Compound, Symmetry, Case, Method, Remark, Computed band gap [eV]
Ta2Nb2CN3, P-6m2, +1.6% biaxial strain parallel to (0001), AM05, -, 0.00
BiSb3SeTe5, Cm, -, rev-vdW-DF2, doubtful: it relaxed to a cell whose proportions differ from the given one's by over 8%, 0.02
MoSeTe, P-6m2, +2.4% biaxial strain parallel to (0001), HSE06@PBE, -, 0.74
GaAlSb2, Cm, +1.6% uniaxial strain parallel to [001], PBE0@PBE, -, 1.55